Computed values

compound; case; theory; remark; result
Ga-Zn-O in the amorphous phase (Ga:Zn at. ratio 1:5); "O atom (bonded to 1 Ga and 3 Zn; 3.21 Å from the defect) at an O vacancy (charge +2; the missing O was bonded to 4 Zn; nearest metals Zn at 2.0 Å, Zn at 2.2 Å, Zn at 2.6 Å, Zn at 2.9 Å and Zn at 3.3 Å)"; LAK on r2SCAN geometries; "such values missed their lab check; a learned potential made the glass"; ¹⁷O quadrupolar coupling constant C_Q -3.74 MHz
In-Ga-O in the amorphous phase (In:Ga at. ratio 1:2); "O atom (bonded to 1 In and 3 Ga; 3.56 Å from the defect) at an O vacancy holding one H (charge -1; as H on metal; the missing O was bonded to 1 In and 2 Ga; nearest metals Ga at 1.7 Å, Ga at 1.9 Å, In at 2.2 Å, In at 3.2 Å and Ga at 3.5 Å)"; LAK on r2SCAN geometries; "such values missed their lab check; a learned potential made the glass; the structure isn't a minimum in HSE06; metals trap two of the electrons, and in HSE06 such forms are almost never as stable as charge +1"; ¹⁷O quadrupolar coupling constant C_Q 4.01 MHz
Ga-Zn-O in the amorphous phase (Ga:Zn at. ratio 1:2); O atom (bonded to 1 Ga and 3 Zn at 1.87 to 2.13 Å) (the lower in coupling of 2 such), defect-free, melt-quenched sample 7; LAK on r2SCAN geometries; "such values missed their lab check; a learned potential made the glass"; ¹⁷O quadrupolar coupling constant C_Q -3.01 MHz
amorphous phase of In-Ga-Zn-O with 1:1:2 cation stoichiometry; "O atom (neighbours Ga at 1.89 Å (which has 4 O), Zn at 2.01 Å (4 O), Zn at 2.02 Å (4 O), Zn at 2.20 Å (4 O); 2.74 Å from the defect) at an O vacancy holding two H (charge 0; as two H on metals; the missing O was bonded to 1 In, 1 Ga and 2 Zn; nearest metals In at 2.1 Å, Zn at 2.1 Å, Zn at 2.1 Å, Ga at 2.5 Å and Zn at 3.4 Å)"; HSE06 on r2SCAN geometries; "such values missed their lab check; a learned potential made the glass"; "¹⁷O quadrupolar coupling constant C_Q 1.95 MHz; EFG asymmetry parameter η 0.53"
In-Zn-O in the amorphous phase (In:Zn at. ratio 2:1); "O atom (bonded to 3 In and 1 Zn; 3.96 Å from the defect) at two interstitial H from a split H2 (charge 0; as one H on metal and a hydroxyl; the metals nearest to either H are Zn at 1.6 Å, Zn at 2.4 Å, In at 2.5 Å, Zn at 2.6 Å and In at 2.7 Å)"; r2SCAN; "such values missed their lab check; a learned potential made the glass"; "¹⁷O quadrupolar coupling constant C_Q -2.17 MHz; EFG asymmetry parameter η 0.88"
amorphous In-Ga oxide (In:Ga = 2:1); "O atom (bonded to 3 In and 1 Ga; 3.02 Å from the defect) at an O vacancy holding one H (charge +1; as H on metal; the missing O was bonded to 3 In and 1 Ga; nearest metals In at 2.2 Å, In at 2.2 Å, In at 2.2 Å, Ga at 2.3 Å and Ga at 4.0 Å)"; r2SCAN; "such values missed their lab check; a learned potential made the glass"; "¹⁷O quadrupolar coupling constant C_Q -2.04 MHz; EFG asymmetry parameter η 0.66"
amorphous phase of In-Ga-Zn-O with 1:2:1 cation stoichiometry; "O atom (bonded to 2 Ga and 1 Zn; 3.48 Å from the defect) at an O vacancy (charge +2; the missing O was bonded to 1 In, 1 Ga and 1 Zn; nearest metals Zn at 2.4 Å, Ga at 2.8 Å, In at 2.9 Å, Ga at 3.1 Å and Ga at 3.2 Å)"; r2SCAN; "such values missed their lab check; a learned potential made the glass"; "¹⁷O quadrupolar coupling constant C_Q 4.43 MHz; EFG asymmetry parameter η 0.32"
amorphous InGaZnO4 (a-InGaZnO4); "O atom (bonded to 1 In, 1 Ga and 1 Zn; 3.62 Å from the defect) at an O vacancy with one H 4.0 Å away (charge -1; as H on metal; the missing O was bonded to 1 In, 1 Ga and 1 Zn; the metals nearest to the vacant site are Ga at 1.4 Å, In at 1.7 Å, Zn at 2.2 Å, Zn at 3.3 Å and In at 3.5 Å)"; r2SCAN; "such values missed their lab check; a learned potential made the glass; metals trap two of the electrons, and in HSE06 such forms are almost never as stable as charge +1"; "¹⁷O quadrupolar coupling constant C_Q 4.54 MHz; EFG asymmetry parameter η 0.55"